Calculated properties

Within a mean-field microkinetic model on RPBE//rev-vdW-DF2 (worse than guessing on published processes), thermal ALD of Rh on Rh(100) from Rh(hfac)(CO)2, then O3 (doses: 10 Pa for 2 s then 100 Pa for 10 s, with 5 s purges, hfac: hexafluoroacetylacetonate) (remark: this model missed its lab check; depends on steps whose barriers are unknown; the model has no sink for the precursor's carbon, so any that stays limits growth; saturation is unsure, as dense layers rebuild the surface; no growth of Rh; that may be false, as this functional puts deposition too far uphill) is found to have a net Rh growth per cycle at 200 °C of 0.00 atoms/nm² and a net Rh growth per cycle at 300 °C of 0.00 atoms/nm².